YScCu [P4/nmm] by MACE-MPA-0 (machine-learned potential) -> volume per atom 23.2 Å^3/atom
LaAuZn2Ge [I4mm] by PBEsol -> volume per atom 19.6 Å^3/atom